At the LAK on r2SCAN geometries level, an In atom (with a share of the trapped electrons; neighbours O at 2.09, 2.13, 2.22 and 2.23 Å; nearest metal In at 2.72 Å; 3.64 Å from the defect) at interstitial H (charge -1; as a hydroxyl; nearest metals Ga at 2.4 Å, Zn at 2.6 Å, In at 2.8 Å, Zn at 3.3 Å and Zn at 3.4 Å) in amorphous InGaZnO4 of low density (4.75 g/cm³) (remark: such values missed their lab check, which had only other elements; a learned potential made the glass; metals trap two of the electrons, and in HSE06 such forms are almost never as stable as charge +1; includes a lasting rearrangement of the glass; the sign means little, as η is near 1) shows a nuclear quadrupole interaction constant C_Q(¹¹⁵In) of -265 MHz and an electric-field-gradient (EFG) asymmetry η of 0.97.